Crystal, Space group, Case, Method, Result
Ba2TiSnO6, P4/mmm, -, RPBE, calculated electronic band gap 1.9 eV
anatase TiO₂, I4₁/amd, -1% [110] uniaxial strain, PET-OMat-S+D3(BJ) (machine-learned potential), strain-induced change in total energy 0.614 meV atom⁻¹; σ_uniaxial (tensile > 0) -1.673 GPa
Ca3In2As4, Pnnm, -, HSEsol, calculated electronic band gap 0.8 eV
GeZrO₃, I4/m, -, rev-vdW-DF2, harmonic average of the effective mass of holes over crystal directions 1.660 m_e